A complex of fluorine on the oxygen site and zirconium on the silicon site (F$_{\mathrm{O}}$–Zr$_{\mathrm{Si}}$) in α-quartz SiO$_2$ (P3$_2$21, no. 154) (charge 0, spin 1/2, about C1 symmetry, nucleus: Zr with 3 O at 1.92 to 1.95 Å and 1 F at 2.24 Å, part of the defect and with the most spin) was studied in PBEsol on HSE06 geometries (remark: hardly checked against measurements for such a metal; this charge is never the stable one; the orbital term is left out, and may be large; the isotropic part lacks core polarization), where its ⁹¹Zr anisotropic hyperfine coupling constant b (A∥ = a + 2b) equals -16.7 MHz.

A surface Hf atom (bonded to 6 O; 0.9 Å below the adsorbate-free surface's top heavy atom) beside intact adsorbed BCl3 on HfO$_2$(001) (monoclinic, clean surface) (at a coverage of 0.95/nm²) was studied in HSE06 ΔSCF on r2SCAN+rVV10 geometries (remark: its lab check passed, but had no case like this; the surface is metastable, as it has a lower form; at best metastable, as a reacted form is lower; a bond of the surface opens; less sure for a transition metal in a compound), where its Hf 4f7/2 binding energy shift relative to the substrate peak equals -0.01 eV.